Simulation summary

amorphous phase of InGaZnO₄ (270 K/ps quench), O atom (bonded to 1 Ga and 2 Zn; 2.51 Å from the defect) at an O vacancy (charge +2; the missing O was bonded to 1 In, 1 Ga and 1 Zn; nearest metals In at 1.9 Å, Zn at 2.0 Å, Ga at 2.5 Å, Ga at 3.1 Å and Ga at 3.3 Å) | LAK on r²SCAN geometries (remark: such values missed their lab check; a learned potential made the glass) | quadrupole coupling C_Q of ¹⁷O 4.33 MHz